Simulation summary

Compound	Case	Method	Remark	Free energy of activation ΔG_act (25 °C, max. rise from reactants or any prior minimum) [kJ/mol]	Common logarithm of the transition-state theory (TST) rate per bond per second in 1 molar etchant at 25 °C
OH⁻-induced splitting of the Si–N bond of the water-solvated silicon nitride cluster Si(NH2)2(OH)-NHSiH3	no further explicit waters, etchant at 1 mol/L, associative path	ωB97M-V/C-PCM//B3LYP-D4	this method missed its lab check; with so few waters the separated reactants lie too high, so the etchant seems too reactive; ωB97M-V's Si-N barriers are far below those from measured etch rates	60.9	2.1